Calculated properties

[revTPSS] Cd2SnPbAs2Sb2 (C2) (remark: doubtful: it includes the strain energy of another functional's geometry): E_mix (ref. CdSnAsSb and CdPbAsSb, both I212121) = -0.154 meV/atom